Compound, System, Functional, Remark, Result
α-cristobalite SiO2(101) surface with 4.9 single silanol groups/nm², "reaction O-AlMe(OiPr)* + H2O2 → O-Al(OMe)(OiPr)* + H2O (oxidant's insertion; following O-H* + AlMe2(OiPr) → O-AlMe(OiPr)* + CH4; the grafted Al is bonded to one O and one OH of the surface), 1.63 nm² supercell", transition-state theory on rev-vdW-DF2//r²SCAN+rVV10, not checked against measurements, log10 of the gas-surface reaction rate per available site (s⁻¹) at a reactant partial pressure of 1 Torr and 100 °C -2.6; log10 of the gas-surface reaction rate per available site (s⁻¹) at a reactant partial pressure of 1 Torr and 200 °C -1.5; log10 of the gas-surface reaction rate per available site (s⁻¹) at a reactant partial pressure of 1 Torr and 300 °C -0.7; log10 of the gas-surface reaction rate per available site (s⁻¹) at a reactant partial pressure of 1 Torr and 400 °C -0.1; log10 of the first-order rate constant in s⁻¹ for barrier crossing from the adsorbed state at 100 °C -1.2; log10 of the first-order rate constant in s⁻¹ for barrier crossing from the adsorbed state at 200 °C 2.1
(2×1) Ge(100) with one fluorine atom chemisorbed on each atom of the surface dimers, "etch step (*Ge)2GeF2 + H2O(g) → (*Ge)GeF2(OH) + *GeH (H2O breaking the Ge-Ge back bond; once the site has reacted with 1 F2), 1.28 nm² surface cell", transition-state theory on RPBE//r²SCAN+rVV10, r2SCAN+rVV10 missed its lab check on barriers, log10 of the forward rate per vacant site (s⁻¹) from the gas at a reactant partial pressure of 1 Torr and 25 °C -16.4; log10 of the forward rate per vacant site (s⁻¹) from the gas at a reactant partial pressure of 1 Torr and 250 °C -8.5; log10 of the forward rate per vacant site (s⁻¹) from the gas at a reactant partial pressure of 1 Torr and 600 °C -4.2